1. Ir₂RhY₄ (R3̄m), 193Ir Mössbauer parameters: r2SCAN meta-GGA quadrupole splitting ΔE_Q of Ir -0.14 mm/s, V_zz at the Ir nucleus -0.90 ×10²¹ V/m², (V_xx − V_yy)/V_zz at the Ir site 0.00
2. Nb₆ScCl₁₈ (R3̄): r2SCAN+rVV10 cell volume per atom 24 Å³ per atom
3. AlCu₃Y₄ (Pmm2): r2SCAN meta-GGA site-resolved magnetic moment (Al) 0.01 Bohr magnetons
4. Zn₁₀Au₃Ag₃ (P6̄2m), 197Au Mössbauer parameters: r2SCAN meta-GGA quadrupole splitting ΔE_Q of Au -0.97 mm/s, V_zz at the Au nucleus -8.84 ×10²¹ V/m², (V_xx − V_yy)/V_zz at the Au site 0.43